Crystal & Space group & System & Theory & Remark & Result \\
\hline
aminated m-HfO2(001) surface with bridging NH2 and bridging OH coverages of 3.8 and 3.8 nm⁻², respectively & - & intact adsorbed acetic acid, at a coverage of 0.95/nm² & r2SCAN on r2SCAN+rVV10 geometries & the surface is metastable, as it has a lower form; at best metastable, as a reacted form is lower; a bond of the surface opens & shift of the vacuum level by the adsorbate (relative to the adsorbate-free surface) -0.24 eV \\
β-Si3N4 & P63/m & Pt on Si's site, net spin 1 μB at charge +1 and 0 μB at charge 0 & HISS & such values missed their lab check & relaxation energy (charge +1, from the geometry of charge 0) 0.64 eV; Huang Rhys factor (charge +1, from the geometry of charge 0) 13; effective phonon energy (charge +1, along the +1/0 configuration coordinate) 39 meV; relaxation energy (charge 0, from the geometry of charge +1) 0.68 eV; Huang Rhys factor (charge 0, from the geometry of charge +1) 13; effective phonon energy (charge 0, along the +1/0 configuration coordinate) 41 meV \\
Pca2₁ ZrO2 with Y on 3.12% and Ta on 3.12% of the cation sites & - & cell relaxed to zero stress, single Zr30YTaO64 SQS, all units switched together through Pbcm, oxygen penetrating the cation planes & PBEsol & the same calculation in r2SCAN+rVV10 missed its lab check; real films switch at far lower fields & intrinsic coercive field from the path's steepest slope (forward) 14.6 MV/cm; intrinsic coercive field from the path's steepest slope (backward) 14.9 MV/cm \\
surface reaction acac(ads) → CH3C(O)CC(CH3)O(ads) + H(ads) on Ir(111) & - & acac: acetylacetonate & rev-vdW-DF2 & - & C-H distance in the transition state (breaking bond) 1.48 Å; magnitude of the transition state's imaginary frequency (rigid slab) 728 cm-1; net Bader charge on the adsorbate in the transition state -0.42 e; zero-point correction to the forward barrier -0.13 eV \\
interstitial H in a non-crystalline In-Ga-Zn mixed oxide (In:Ga:Zn = 5:1:3 by moles of metal) & - & mean over O sites coordinated by 3 In and 1 Ga & r2SCAN & a learned potential made the glass; not checked against measurements & energy relative to the average O site (charge +1) 0.22 eV \\
gamma-InSe & R3m & O on Se's site, on the 3a site with 3 In neighbours at a mean 2.65 Å, with the pure elements as reservoirs & r2SCAN+rVV10 with HSE06 band edges & not checked against measurements & formation energy with Fermi level in mid gap -0.93 eV; most stable charge with Fermi level in mid gap 0.00 e \\
gas-phase reaction NiI2 + H2 → NiHI + HI & - & - & PBE0-D3(BJ) & not checked against measurements & reaction enthalpy at 298 K 156.3 kJ/mol; reaction entropy at 298 K and 1 bar 45 J/(mol K) \\
S substituting for Sc at the coincidence interface of Al3Sc(111) with Si-terminated 3C-SiC(111) & - & 1.16 nm² of interface per solute atom, surface cell ratio 4:13, relative rotation 13.9°, residual SiC strain 4.1% / 4.1% & r2SCAN & this method missed its lab check; an idealized interface, with no sites tried inside the SiC; the conductor would break within itself first; includes a transfer of charge that parted faces wouldn't have & Rice-Wang change in the work of separation per solute atom (negative if embrittling) (solute on the SiC fracture surface) 0.09 eV; change in the work of separation per area (solute on the SiC fracture surface) 0.01 J/m² \\
(0001) LaF3 surface & - & ligand transfer F* + SiHCl(CH3)2 → Cl* + SiHF(CH3)2, which hands Cl to a top La atom (originally bonded to 9 F), A = 1.33 nm² per surface cell & rev-vdW-DF2//r2SCAN+rVV10 & not checked against measurements; includes a rearrangement after desorption & desorption energy of the gaseous product -0.30 eV \\
Ge-Ge bond-breaking step in germanium etching by aqueous F⁻ (cluster model Ge(GeH3)2(OH)-GeH3) & - & 3 extra explicit H2O, [etchant] = 1 M, direct route, no adduct & PBE0-D3(BJ)/SMD//B3LYP-D4 & this method missed its lab check; no saddle was found, so a constrained structure stands in for it & Gibbs energy of the first transition state relative to the separated reactants (Ge-F forms and Ge-Ge breaks, 25 °C) 121.9 kJ/mol \\
O-doped wurtzite Al0.75Sc0.25N with O on 6.25% of anion sites and charge-compensating vacancies on 2.08% of cation sites & - & (0001) film, εxx = εyy = -1%, single SQS cell (Al35Sc12N45O3) & r2SCAN+rVV10 & - & density 3.365 g/cm³; effective polar phonon frequency (perpendicular to c) 634 cm-1; effective polar phonon frequency (along c) 531 cm-1 \\
bare Ru(0001) & - & band of the antisymmetric deformation of CH3 bonded to C (2 modes per cell) at the reacting site after the step EtSH → SEt* + H* (EtSH dissociates at a bond to H), 1.0 nm² cell & r2SCAN+rVV10 & such values missed their lab check in r2SCAN+rVV10; the product may have lower forms & harmonic wavenumber (intensity-weighted mean) 1479 cm-1; harmonic wavenumber with D in place of H 1069 cm-1 \\
InP & - & Ga substitutional on P (Ga_P), net spin moment: 1 μB for charge -1, 0 μB for charge -2 & DD-r2SCAN & such barriers missed their lab check, and real ones can be far lower & classical capture barrier from the configuration-coordinate curves (electron capture at charge -1) 0.01 eV; Marcus capture barrier (electron capture at charge -1) 0.01 eV; Marcus capture barrier (hole capture at charge -2) 0.77 eV \\
gaseous IrHCpI(CO) & - & - & ωB97X-D3(BJ) & - & dipole moment 5.81 D \\
a-Al2O3 (7.2 OH/nm²) & - & MoOCl4 adsorbed on a full inhibitor layer of acetic acid (bound by AcOH + OH* → C2H3O2* + H2O; 5.4 per nm²), less one molecule per cell,, 10 Pa gas pressure, 1.11 nm² cell & transition-state theory on rev-vdW-DF2//r2SCAN+rVV10 & not checked against measurements; one patch of a glass that a learned potential made; the reference layer relaxed to a lower form; the slab has a lower form; with estimated vibrations & log10 of the equilibrium fractional coverage by the intact molecule, ignoring reactions (400 °C) -7.6 \\
transition state of the gas-phase oxidative addition Ir(EtCp) + HI → IrH(EtCp)I & - & reaction in the triplet state & ωB97X-D3(BJ) & - & I-H distance (breaking bond) 1.64 Å; I-H Mayer bond order (breaking bond) 0.88; Ir-I distance (forming bond) 2.59 Å; Ir-I Mayer bond order (forming bond) 0.63; Ir-H distance (forming bond) 2.53 Å; Ir-H Mayer bond order (forming bond) 0.09 \\